Simulation summary

The I_1 stacking fault on (0001) in osmium (Os) in P6_3/mmc, no. 194 was studied in LDA on r²SCAN geometries (remark: not checked against measurements), where its fault energy equals 417 mJ/m².
Within r²SCAN+rVV10, a gain peak (mostly the rock of CH3 bonded to N) in the infrared difference spectrum (after less before, reacting groups only, field normal to the surface, 20 cm-1 line width) of the step O-H* + Hf(NEtMe)4 → O-Hf(NEtMe)3* + HNEtMe on α-cristobalite SiO2(101) surface with 4.9 single silanol groups per nm² (computational cell 1.6 nm² in area) (remark: such values missed their lab check in r2SCAN+rVV10; the product may have lower forms) is found to have a harmonic wavenumber of 1120 cm-1.
An O atom (bonded to C and Si, and to Si of the surface) of intact adsorbed SiMe3(OMe) on unpassivated silicon (100) in the p(2×2) tilted-dimer structure (coverage 0.85 × 10¹⁴ cm⁻²) was studied in r²SCAN on r²SCAN+rVV10 geometries (remark: at best metastable, as a reacted form is lower), where its Bader charge of O (ground state) equals -1.48 e, its Bader charge of O (with the core hole, counting its charge) equals -0.89 e and its adsorbate's gain of Bader electrons with the core hole (which overstates the charge transfer) equals 0.22.
Within r²SCAN+rVV10, Al-substituted m-phase Hf0.5Zr0.5O2 (P21/c) with an Al cation fraction of 6.25% and a compensating O-vacancy fraction of 1.56% (on a (001) polar-phase template at 0% epitaxial strain, in its own energetically favored orientation, one Hf15Zr15Al2O63 quasirandom configuration) (remark: not checked against measurements) is found to have a shortest edge of the pseudocubic cell of 5.019 Å, a middle edge of the pseudocubic cell of 5.240 Å and a longest edge of the pseudocubic cell of 5.258 Å.
Within HSE06 on r²SCAN+rVV10 geometries, a slab model of the orthorhombic Pca21 HfO2 (100) surface (free-standing, 6 cation layers) (unpassivated film, in-plane lattice biaxially strained by +1.5%, c is the polar axis) (remark: not checked against measurements) is found to have an energy of the equally strained crystal that it was cut from relative to the bulk monoclinic (P21/c) phase without strain of 91.4 meV per cation.
Within rev-vdW-DF2, the reaction chain-C6* → 2 CCC* on Si-terminated PtSi(011) (axes b < a < c) (chain-C6: a chain of bare carbon atoms) is found to have a C-C distance in the transition state (breaking bond) of 2.49 Å, a magnitude of the transition state's imaginary frequency (rigid slab) of 250 cm-1, a net Bader charge on the adsorbate in the transition state of -3.24 e and a zero-point correction to the forward barrier of -0.09 eV.
amorphous indium gallium oxide (1:1 In:Ga) with one O replaced by Cl (in place of an O atom that was bonded to Ga at 1.98 and 2.04 Å and In at 2.16 and 2.54 Å, Fermi level at the bottom of the conduction band, with 1/2 Cl2 and 1/2 O2 as references) was studied in r2SCAN (remark: a learned potential made the glass; not checked against measurements; one site in one model), where its formation energy (charge +1) equals 1.56 eV.
An inhibitor layer of bis(dimethylamino)dimethylsilane (bound by SiMe2(NMe2)2 → SiC4H12N* + C2H6N*) on bare C54-TiSi2(001) slab (1.57 nm² of surface per supercell) was studied in optB88-vdW//r²SCAN+rVV10 (remark: r2SCAN+rVV10 missed its lab check on layers' densities and losses; the slab has a lower form), where its reaction energy per added molecule (from 0 to 0.6 per nm²) equals -2.21 eV, its reaction energy per added molecule (from 0.6 to 1.3 per nm²) equals -2.20 eV and its reaction energy per added molecule (from 1.3 to 1.9 per nm²) equals 0.59 eV.
the gas-phase reaction POBr3⁻ → POBr2 + Br⁻ was studied in ωB97M-V//ωB97X-D3(BJ) (remark: not checked against measurements), where its dissociation energy at 0 K equals 1.78 eV.
Ga in place of one Al atom 4.3 Å below the Al/Rh-terminated RhAl(110) surface was studied in rev-vdW-DF2, where its height of Ga above the clean surface's top atoms equals -4.31 Å, its displacement of Ga from the lattice site equals 0.00 Å, its distance from Ga to the nearest Rh equals 2.55 Å, its distance from Ga to the nearest Al equals 3.00 Å, its Bader charge of Ga equals 0.56 e and its largest displacement of a host atom equals 0.02 Å.
Within HSE06 on r²SCAN geometries, an O atom (bonded to 2 In and 1 Ga; 2.77 Å from the defect) at an O vacancy holding two H (charge +2; as one H on metal and a hydroxyl; the missing O was bonded to 2 In, 1 Ga and 1 Zn; nearest metals Ga at 1.7 Å, In at 2.2 Å, Zn at 2.6 Å, In at 2.7 Å and Ga at 3.7 Å) in amorphous InGaZnO_x (In/Ga/Zn molar ratio 1/3/2) (remark: such values missed their lab check; a learned potential made the glass) is found to have a quadrupole coupling C_Q of ¹⁷O of 3.53 MHz.
Within PBEsol ΔSCF on r²SCAN geometries, an O atom (bonded to 3 Hf at 2.02 to 2.07 Å; 4.0 Å into the amorphous HfO2 from the electrode's outer plane) in a stack of amorphous HfO2 layer between (110)-oriented tungsten electrodes with an additional 6.2 oxygen atoms per square nanometre (remark: atoms' shifts narrowly missed their lab check; one small model of the interface; the stack has a lower, rebuilt form; the oxide's binding energies are probably too high) is found to have a core-level O 1s binding energy (from the Fermi level, calibrated to one measured line) of 531.40 eV.